DFT results

UPt3 (P63/mmc), (10-10) surface | r2SCAN | surface energy: 1.6 J/m²
(001) Sr2BeO3 surface (No. 15) | r2SCAN | surface energy: 0.7 J/m²
(01-15) Fe2Ir3 surface (No. 166) | r2SCAN | surface energy: 2.3 J/m²
CdSnSb2 (I-42d), (312) surface | r²SCAN+rVV10 | surface energy: 0.6 J/m²
V2PdN (P63/mmc), (10-10) surface | r2SCAN | surface energy: 2.1 J/m²
(331) Mg3MnS4 surface (No. 215) | r2SCAN (remark: may be polar) | surface energy: 0.8 J/m²
ilmenite-type NaNbO3 (R-3), (10-14) surface | r2SCAN | surface energy: 0.6 J/m²
(100) IrCu3 surface (No. 62) | r2SCAN | surface energy: 2.0 J/m²
(110) In2SnTe surface (No. 122) | r2SCAN | surface energy: 0.4 J/m²
(114) Fe3Al2Si4 surface (No. 63), no spin | r2SCAN | surface energy: 2.0 J/m²
(100) LiSc4O5 surface (No. 87) | r2SCAN | surface energy: 1.5 J/m²
(0001) MnFeAl surface (No. 194) | r2SCAN (remark: perhaps lowered by a distortion) | surface energy: 1.9 J/m²